First-principles data

r2SCAN+rVV10 run on Ca5 Rb2 Sr2 (Cmcm, orthorhombic) finished: largest atomic moment = 0.04 μB, magnetisation = 0.01 T, size of the spin polarisation at Fermi level = 14 %, lead of parallel spins over the best other order = 10 meV per magnetic atom
r2SCAN+rVV10 run on Mn2 Si1 Ta1 (Fm-3m, cubic) finished: largest atomic moment = 0.64 μB, magnetisation = 0.24 T, size of the spin polarisation at Fermi level = 100 %, lead of parallel spins over the best other order = 41 meV per magnetic atom
r2SCAN+U run on Ba1 Co1 O6 Sr1 U1 (P-1, triclinic) finished: largest atomic moment = 2.61 μB, magnetisation = 0.00 T, lead of parallel spins over the best other order = -1 meV per magnetic atom
r2SCAN+U run on K1 Li1 Ni6 O12 Sb2 (C2/m, monoclinic) (remark: the magnetic order is undecided) finished: largest atomic moment = 1.67 μB, magnetisation = 0.17 T, lead of parallel spins over the best other order = -36 meV per magnetic atom
r2SCAN+rVV10 run on GaCrS3 (P31c) (remark: the magnetic order is undecided) finished: largest atomic moment = 2.77 μB, magnetisation = 0.35 T, lead of parallel spins over the best other order = 0.0 meV per magnetic atom
r2SCANh run on K1 Mn1 S2 (P-1, triclinic) finished: largest atomic moment = 3.68 μB, magnetisation = 0.00 T, lead of parallel spins over the best other order = -67 meV per magnetic atom
r2SCAN+U run on O7 Tm2 V2 (P-1, triclinic) (remark: 4f moments left out; the magnetic order is undecided) finished: largest atomic moment = 1.24 μB, magnetisation = 0.15 T, lead of parallel spins over the best other order = 1 meV per magnetic atom
r²SCAN run on Gd4 Mn3 O12 (P-1, triclinic) finished: largest atomic moment = 6.84 μB, magnetisation = 0.00 T, lead of parallel spins over the best other order = -7.6 meV per magnetic atom
r²SCAN run on Cl4 Gd1 Li1 (I41/a, tetragonal) (remark: the magnetic order is undecided) finished: largest atomic moment = 6.97 μB, magnetisation = 0.59 T, lead of parallel spins over the best other order = 0.0 meV per magnetic atom
r²SCAN run on Mn4 N5 V1 (P4/nmm, tetragonal) finished: largest atomic moment = 3.30 μB, magnetisation = 0.00 T, size of the spin polarisation at Fermi level = 0.00 %, lead of parallel spins over the best other order = -118 meV per magnetic atom
r²SCAN run on Cr1 N2 Ti1 (I41/amd, tetragonal) finished: largest atomic moment = 2.28 μB, magnetisation = 0.71 T, size of the spin polarisation at Fermi level = 21 %, lead of parallel spins over the best other order = 61 meV per magnetic atom
r²SCAN run on As2 Co5 Ga2 (R-3m, rhombohedral) finished: largest atomic moment = 2.26 μB, magnetisation = 0.65 T, size of the spin polarisation at Fermi level = 63 %, lead of parallel spins over the best other order = 5 meV per magnetic atom